First-principles data

Mg2Zn4S5Se (#156), S-site As (site 5 of 5), 1-in-15 replacement by PBE → net spin magnetic moment per cell 1 μB, maximum spin magnetic moment on a single atom 0.300 μB
Hf3Zr2Se10 (P-3m1), neutral H interstitial, 45-atom cell by LDA (remark: doubtful) → net spin magnetic moment per cell 0.001 μB, maximum spin magnetic moment on a single atom 0.000 μB
Ga3Al4P7 (#160), P-site Sn (site 4 of 7), dopant: Sn, 3.57% by r²SCAN (remark: doubtful: the moment doesn't fit the electron count, so bands are partly filled on this k-mesh) → net spin magnetic moment per cell 0.556 μB, maximum spin magnetic moment on a single atom 0.074 μB
Mg2ZnO3 (#164), O-site P (next to 6 Mg), 1-in-27 replacement by r²SCAN → net spin magnetic moment per cell 1 μB, maximum spin magnetic moment on a single atom 0.350 μB
Cd3S2Se (#156), Cd-site Mn (site 5 of 6), 1-in-18 replacement by LDA (remark: doubtful) → net spin magnetic moment per cell 4.996 μB
SnSi4 (R3m), Co substituting for Si (site 8 of 8), 1 in 32 by r²SCAN (remark: doubtful: the moment doesn't fit the electron count, so bands are partly filled on this k-mesh) → net spin magnetic moment per cell 0.509 μB, maximum spin magnetic moment on a single atom 0.580 μB
Mg2VBr6 (P-31m), Mn substituting for Mg, 1 in 6 by PBEsol → net spin magnetic moment per cell 14 μB, maximum spin magnetic moment on a single atom 4.357 μB
luzonite-type In3GaAs4 (P-43m), neutral Ga-on-As antisite, 32-atom cell by PBE (remark: doubtful: the moment doesn't fit the electron count, so bands are partly filled on this k-mesh) → net spin magnetic moment per cell 0.889 μB, maximum spin magnetic moment on a single atom 0.202 μB
NaH (I4/mmm), Ba substituting for Na, under +1% of biaxial strain in the (001) plane, 1 in 16 by r²SCAN (remark: doubtful) → net spin magnetic moment per cell 1 μB
Ba2RuNbO6 (P4/mmm), N substituting for O (next to 2 Nb), 8.33% N by revPBE (remark: doubtful) → net spin magnetic moment per cell 2.961 μB, maximum spin magnetic moment on a single atom 1.023 μB
Cd2Hg2Cl3I5 (Pmm2), Au substituting for Hg (next to 4 I), 1 in 4 by PBE+D3 (remark: doubtful) → net spin magnetic moment per cell 0.101 μB, maximum spin magnetic moment on a single atom 0.022 μB
t-HfO2, Hf-site Ta, 1-in-8 replacement by PBEsol → net spin magnetic moment per cell 1 μB
HfZrSe4 (I-4m2), neutral Zr vacancy, 30-atom cell by PBEsol (remark: doubtful: the moment doesn't fit the electron count, so bands are partly filled on this k-mesh) → net spin magnetic moment per cell 1.173 μB, maximum spin magnetic moment on a single atom 0.070 μB
LaYO3 (P3m1), Zr substituting for Y, 25% Zr by PBE → net spin magnetic moment per cell 1 μB, maximum spin magnetic moment on a single atom 0.380 μB
Ga5AlAs6 (#156), neutral antisite Ga on the As sublattice (site 2 of 6), 36-site supercell by PBE (remark: doubtful: the moment doesn't fit the electron count, so bands are partly filled on this k-mesh) → net spin magnetic moment per cell 0.875 μB, maximum spin magnetic moment on a single atom 0.090 μB
FeSbO4 (#65), O-site Cl (next to 1 Fe and 2 Sb), 1-in-16 replacement by LDA (remark: doubtful) → net spin magnetic moment per cell 0.034 μB, maximum spin magnetic moment on a single atom 3.645 μB
Cu2GaAlO4 (#12), neutral Al vacancy, +2.4% biaxial strain in the (10-10) plane, 32-atom supercell by r2SCAN+rVV10 → net spin magnetic moment per cell 3 μB, maximum spin magnetic moment on a single atom 0.285 μB
ordered Ge1.5Si1.5N4 (#174), neutral Si vacancy, 28-site supercell by PBE (remark: doubtful: the moment doesn't fit the electron count, so bands are partly filled on this k-mesh) → net spin magnetic moment per cell 3.577 μB, maximum spin magnetic moment on a single atom 0.636 μB
bct C (I4/mmm), neutral C vacancy, 32-atom cell by HSE06 (remark: doubtful) → net spin magnetic moment per cell 1.998 μB
Al2CS (#160), C-site P, 1-in-16 replacement by HSE06 (remark: doubtful) → net spin magnetic moment per cell 1 μB
Mg2SnSiN4 (I-4), neutral Sn vacancy, 32-atom cell by LDA → net spin magnetic moment per cell 4 μB, maximum spin magnetic moment on a single atom 0.510 μB
Li2TiWO6 (R3), Ta substituting for W, 1 in 4 by LAK (remark: doubtful) → net spin magnetic moment per cell 1 μB, maximum spin magnetic moment on a single atom 0.161 μB
alpha-quartz GeO2 (P3121), neutral Ge vacancy, 27-atom cell by r²SCAN → net spin magnetic moment per cell 4 μB, maximum spin magnetic moment on a single atom 0.848 μB
BN (#187), neutral native N interstitial, 48-site supercell by LDA → net spin magnetic moment per cell 1 μB, maximum spin magnetic moment on a single atom 0.162 μB